Simulation summary

1. a layer of atomic H on the ferromagnetic Ni(111) surface, 14.7 H atoms/nm²: BEEF-vdW on rescaled rev-vdW-DF2 geometries (remark: the same calculation in rev-vdW-DF2 missed its lab check on pure metals) mean adsorption energy per H atom relative to gaseous ½ H2, negative if exothermic -0.33 eV